Formula	Symmetry	Case	Method	Remark	Result	experiment
MgCu2SiSeTe3	Cm	+2.25% biaxial strain in the (001) plane	BLYP	-	volume 29.3 Å³/atom	-
CaF₆NaRb₂	Fm-3m	at 9 GPa	HISS	doubtful: a missing or small moment may come from starting with too little spin, or none	density of states within about 0.2 eV of the Fermi level 1.280 states/eV per atom	-
AlCuRu₂	Pmmm	-	MACE-MPA-0 (machine-learned potential)	without LO-TO splitting	top optical phonon 290 cm-1	-
chalcopyrite GeMgP₂	-	-	HSE06	doubtful: it includes the strain energy of another functional's geometry	energy of formation -0.38 eV/atom	-
Cl₆InTl₂Y	R3	-	AM05	-	hole mass (harmonic mean over directions) 0.969 m_e	-
AuSbO4	C2/c	-	r²SCAN+rVV10	doubtful	mean electron mass 2.77 m_e	-
As₂BrCClSr₂	Cm	-	HSE06	-	lowest optical phonon at the zone centre (negative if imaginary) 33.89 cm⁻¹	-
Ni2PdO4	Cmmm	-	HSE06	-	net moment 0.00 μB/atom	-
Ac₄SSe₃Te₂	Cm	-	HSE06	-	mean distance from S to its 4 nearest neighbours 2.991 Å; mean distance from Se to its 4 nearest neighbours 3.042 Å	-
GaGePt	F-43m	-	PET-MAD-S 1.6 (machine-learned potential)	-	volume 17.6 Å³/atom	-
Cl₆NaRb₂Tl	R-3	-	r2SCAN	-	volume 29.3 Å³/atom	-
FeO₆Rb₂Ru	R3m	-	LDA	-	net moment 0.12 μB/atom	-
CdO	I4/m	-	mBEEF	-	theoretical band gap 0.75 eV	CdO (Fm-3m): optical gap = 2.5 eV (direct)
Ta3Mn3Ir3Al2Tl	Imm2	-2.25% biaxial strain in the (001) plane	r2SCAN	-	longest distance from Al to its first shell of neighbours 2.626 Å; strain normal to the (001) plane 2.263 %	-
Mo₃NbSe₂Te₆	P3m1	-	HSE06	doubtful: it includes the strain energy of another functional's geometry	energy of formation -0.48 eV/atom	-
Ba₄C₃Ir₂NPt₂	Fmmm	-	PET-OMat-S (machine-learned potential)	without LO-TO splitting	top optical phonon 826 cm-1	-
Be₃SeTe₃Zn	Pm	-	PET-OMAD-S (machine-learned potential)	-	lowest optical phonon at the zone centre (negative if imaginary) 53.28 cm⁻¹	-
RuGe	Pm-3m	-	LDA	-	volume 13.2 Å³/atom	-
Ag₂BaS₂SeSr	Cm	at 1 GPa	r2SCAN	without LO-TO splitting	top optical phonon 258 cm-1	-
Ag₂F₆RbRh	R-3	+0.8% biaxial strain in the (11-20) plane	PBEsol	-	energy relative to the unstrained cell 0.266 meV/atom; mean in-plane stress, positive in tension 0.323 GPa	-
Al₂CuLiS₄	I-4	-	optB88-vdW	-	energy of formation -1.29 eV/atom	-
AsBiGaIn	I2₁2₁2₁	on the lattice of InGaAsSb	r2SCAN	-	mean distance to the nearest neighbour 2.567 Å; mean distance from the Bi site to its 4 nearest neighbours 2.741 Å	-
Pb₆STe₆Zn	R3m	-	r2SCAN	doubtful: the cells may differ in a second way, such as a distortion that only some of them made, so their differences needn't come from the stated change; without LO-TO splitting	top optical phonon 193 cm-1	-
Cs₆Fr₂SeTe₃	Fmm2	-	PET-MAD-S 1.6 (machine-learned potential)	without LO-TO splitting	top optical phonon 110 cm-1	-
AuO₈RbSe₂	P-1	-	HSE06	-	energy of formation -0.70 eV/atom	-
Cd₂Hg₂MgS₅	Imm2	-	PBEsol	without LO-TO splitting	top optical phonon 348 cm-1	-
Al₆Co₄MoW	I4/mmm	on the lattice of Ti6MoWCo4	PBEsol+DMFT	-	largest lasting moment of a d shell in the paramagnet 0.443 μB; largest instantaneous moment of a d shell 1.844 μB; mass enhancement of the quasiparticles 1.525	-
LiO	P4₂/mnm	at 3 GPa	LDA	-	static permittivity 6.6	-
V2MoCu	P4/mmm	-	LDA	-	density of states within about 0.2 eV of the Fermi level 1.048 states/eV per atom; mean Fermi velocity 2.812 10⁵ m/s	-
BrFr₆IS₂	P-6m2	-	PBEsol	-	volume 52.1 Å³/atom	-
CdO₁₀Ti₄Zn	Amm2	-	r2SCAN	-	hole mass (harmonic mean over directions) 1.902 m_e; highest zone-centre vibration of the computed cell 970.3 cm⁻¹; energy of mixing from ZnTi2O5 and CdTi2O5 in the Cmcm structure 8.514 meV/atom	-
OsPdAs	F-43m	-	PET-OMat-S (machine-learned potential)	-	longitudinal speed of sound in a polycrystal 4.765 km/s; transverse speed of sound in a polycrystal 2.444 km/s; elastic Debye temperature 321.2 K	-